Calculated properties

Cd₄SSe₂Te (#160), +2% biaxial strain in the (10-10) plane, other dimensions held by Stillinger-Weber (force field) → energy relative to the unstrained structure 8.451 meV per atom, mean biaxial stress (tension positive) 2.303 GPa
Y-Pd-Cd compound Y₂PdCd (#123) by PBEsol → volume 22.9 Å³ per atom
Ni-Rh-Al compound NiRh₃Al₈ (#221) by PBEsol → volume 16.0 Å³ per atom
gadolinium tin nitride (GdSnN) (#129), at 1 GPa by HSE06 (remark: without LO-TO splitting) → highest optical phonon frequency at Γ 531 cm-1
SbAlB₂P₄ (#6), on the lattice of GaAlB2P4 by LDA → DOS within ~0.2 eV of EF 0.298 states/eV per atom
stannite copper zinc germanium selenide, -2% biaxial strain in the (001) plane by MACE-MPA-0 (machine-learned potential) → lowest q = 0 optical phonon frequency ν_opt (minus sign if imaginary) 61.32 cm-1
Mg2In3GaO8 (R-3m) by PBEsol → calculated smallest direct gap 1.975 eV
Zr5Cd (P4/mmm) by r2SCAN → DOS within ~0.2 eV of EF 1.110 states/eV per atom, free-carrier plasma energy averaged over all directions 3.923 eV, intraband plasma frequency ωp (E ∥ ab) 4.198 eV, direction-averaged resistivity scaling figure of merit (ρ0λ) 12.73 10⁻¹⁶ Ω m², product of resistivity and electron mean free path in the ab plane 10.64 10⁻¹⁶ Ω m², ρλ along the c-axis 21.00 10⁻¹⁶ Ω m²
Ti-Ni compound Ti₂Ni (#139), +1.2% biaxial strain in the (001) plane by LDA → DOS within ~0.2 eV of EF 0.711 states/eV per atom, Fermi-surface average of vF 3.605 10⁵ m/s, energy relative to the unstrained structure 2.418 meV per atom, mean biaxial stress (tension positive) 2.459 GPa
Al3PAs2 (Imm2), at 4 GPa by r2SCAN → maximum distance from Al to its first-shell neighbors 2.419 Å, volumetric change -4.390 %
sodium indium gallium selenide (Na₂InGaSe₄) (#121) by PET-MAD-S 1.6 (machine-learned potential) → elastic modulus C44 3.12 GPa, νH 0.396
cesium cadmium telluride (Cs₂CdTe₂) (#72) by PBEsol → average electron effective mass 0.23 m0